K2ScSbTe3S [Pm] was studied in vdW-DF2 (remark: doubtful: it includes the strain energy of another functional's geometry), where its mixing energy relative to K2ScSbTe4 and K2ScSbS4 in the P2/m structure equals 22.83 meV atom⁻¹.